Crystal	Case	Functional	Remark	EB(Zn 2p3/2) − EB(substrate Zn 2p3/2) [eV]	Initial-state component of the Zn 2p3/2 binding energy shift with respect to the substrate line [eV]	Core-hole screening contribution to the Zn 2p3/2 BE shift relative to the substrate signal [eV]
fluorinated w-ZnO(10-10), 11.9 F nm⁻²	surface Zn atom (bonded to O and 2 F, and to N of the adsorbate; 0.1 Å below the adsorbate-free surface's top heavy atom) beside intact adsorbed SiMe3(NMe2), 0.75 nm⁻² coverage	r2SCAN ΔSCF on r2SCAN+rVV10 geometries	its lab check passed, but had no case like this; the surface is metastable, as it has a lower form; a bond of the surface opens	0.61	0.05	0.56